CsEu₂Nb₃O₁₀ [P4/mmm, tetragonal] | r2SCAN | calculated band gap 0.00 eV